DFT results

According to r2SCAN+rVV10, tetragonal AsKTi in P4/nmm has a modulus of rigidity of 19 GPa and a modulus of elasticity in tension of 48 GPa.
At the r2SCAN level, Nb2N in P-3m1 shows a modulus of rigidity of 113 GPa and a modulus of elasticity in tension of 293 GPa.
According to r2SCAN, orthorhombic As4Ba3Li4 in Immm has a modulus of rigidity of 27 GPa and a modulus of elasticity in tension of 66 GPa.
According to r2SCAN, orthorhombic Al4BaO8Pb in Ama2 has a modulus of rigidity of 41 GPa and a modulus of elasticity in tension of 104 GPa.
According to r2SCAN+U, triclinic cobalt(II) pyrovanadate in P-1 has a modulus of rigidity of 32 GPa and a modulus of elasticity in tension of 84 GPa.
At the r2SCAN+rVV10 level, LaSnS in P4/nmm shows a modulus of rigidity of 40 GPa and a modulus of elasticity in tension of 102 GPa.
At the r2SCAN level, Y2H3F in Pn-3m shows a modulus of rigidity of 54 GPa and a modulus of elasticity in tension of 137 GPa.
According to r2SCAN+rVV10, αII-oxovanadium(V) phosphate has a modulus of rigidity of 52 GPa and a modulus of elasticity in tension of 119 GPa.
According to PBEsol, rhombohedral KNaO6TaW in R3m has a modulus of rigidity of 120 GPa and a modulus of elasticity in tension of 303 GPa.
At the r2SCAN+rVV10 level, tetragonal Cd2Cs4GeSiTe8 in P-42m shows a modulus of rigidity of 10 GPa and a modulus of elasticity in tension of 26 GPa.
According to r2SCAN+rVV10, YScSnSe4 in R3m has a modulus of rigidity of 19 GPa and a modulus of elasticity in tension of 48 GPa.
At the r2SCAN level, monoclinic Be3Cl8Ge4MgS8 in Cc shows a modulus of rigidity of 8 GPa and a modulus of elasticity in tension of 19 GPa.
According to r2SCAN+rVV10, hexagonal AcKS2 in P63/mmc has a modulus of rigidity of 21 GPa and a modulus of elasticity in tension of 54 GPa.
According to r2SCAN+rVV10, tetragonal Bi2OTa6 in P-4m2 has a modulus of rigidity of 55 GPa and a modulus of elasticity in tension of 150 GPa.
According to r2SCAN+rVV10, trigonal Hg3Mo8Se16 in P-3m1 has a modulus of rigidity of 22 GPa and a modulus of elasticity in tension of 57 GPa.
According to r2SCAN, D023 Ag3Mg in I4/mmm has a modulus of rigidity of 32 GPa and a modulus of elasticity in tension of 86 GPa.
According to r2SCAN, trigonal Be5CoNi3 in P-31m has a modulus of rigidity of 114 GPa and a modulus of elasticity in tension of 284 GPa.
At the r2SCAN+rVV10 level, AlSiSe in R-3m shows a modulus of rigidity of 24 GPa and a modulus of elasticity in tension of 60 GPa.
At the r2SCAN level, cubic AuPRa2 in Fm-3m shows a modulus of rigidity of 22 GPa and a modulus of elasticity in tension of 56 GPa.
As measured, BaMoO3 (cubic perovskite, Pm-3m) has a shear modulus of 94 GPa. At the r2SCAN level, hexagonal BaMoO3 in P63/mmc shows a modulus of rigidity of 67 GPa and a modulus of elasticity in tension of 172 GPa.
At the r2SCAN level, orthorhombic MnO5PbTa in Pbam shows a modulus of rigidity of 53 GPa and a modulus of elasticity in tension of 138 GPa.
At the r2SCAN level, orthorhombic Cd2O3Zn in Imm2 shows a modulus of rigidity of 22 GPa and a modulus of elasticity in tension of 62 GPa.
According to PBEsol, wurtzite iron mononitride in P63mc has a modulus of rigidity of 61 GPa and a modulus of elasticity in tension of 171 GPa.
According to r2SCAN+rVV10, high-temperature hexagonal barium aluminum oxide has a modulus of rigidity of 44 GPa and a modulus of elasticity in tension of 114 GPa.